Computed values

* acac(ads) + NH3(ads) → Hacac(ads) + NH2(ads) on Ru(10-11), Hacac: acetylacetone (enol), acac: acetylacetonate: RPBE//rev-vdW-DF2 ETS − EIS, with the reactants adsorbed separately as the initial state 1.11 eV
* step SiCl* + H* → HCl* + Si* on the (321) facet of Mo: rev-vdW-DF2 (remark: this method missed its lab check; the barrier may be far too high, as the path may not begin at the reactant's lowest pose; probably too high; only an estimate, as no saddle converged) ETS − EIS, with the reactants adsorbed separately as the initial state 1.64 eV